Simulation summary

Q: What does HSE06 give for anatase (titania) (under uniaxial strain of +1.5% in the [100] direction)?
A: The computed smallest valence-to-conduction band gap at the same k-point is 3.939 eV.
As measured, unstrained TiO2 (anatase, I41/amd) has a smallest direct gap of 3.5 eV.

Q: What does HSE06 give for Cu2SrTe2 [I4/mmm] (under uniaxial strain of +1.2% in the [100] direction)?
A: The computed smallest valence-to-conduction band gap at the same k-point is 1.224 eV, the energy relative to the unstrained structure is 0.957 meV atom⁻¹ and the uniaxial tensile stress (negative in compression) is 1.026 GPa.

Q: What does HSE06 give for zincblende beryllium selenide (20 GPa)?
A: The computed smallest valence-to-conduction band gap at the same k-point is 6.019 eV.
Experiment gives BeSe (zincblende, F-43m) at ambient pressure a smallest direct gap of 5.5 eV (direct gap at zone centre).

Q: What does TASK give for Mg2CaSe3 [Immm]?
A: The computed smallest valence-to-conduction band gap at the same k-point is 4.506 eV.

Q: What does GLLB-SC give for magnesia (+1.5% [001]/[110] shear strain)?
A: The computed smallest valence-to-conduction band gap at the same k-point is 8.239 eV.
As measured, unstrained MgO (rock-salt, Fm-3m) has a band gap of 7.8 eV (approximate).

Q: What does r2SCAN give for Ga4AlP4As [Imm2] (-0.8% biaxial strain in the (010) plane)?
A: The computed smallest valence-to-conduction band gap at the same k-point is 1.674 eV.

Task: estimate the RS-DDH result for ilmenite cadmium metastannate ((10-10) plane strained biaxially by -2.4%).
Answer: computed smallest valence-to-conduction band gap at the same k-point 3.470 eV
In the lab, unstrained CdSnO3 (ilmenite, R-3) shows a band gap of 3.07 eV.

Q: What does DD-PBE0 give for GaGeO3 [P-31m] (under uniaxial strain of -3.6% in the [11-20] direction)?
A: The computed smallest valence-to-conduction band gap at the same k-point is 5.179 eV.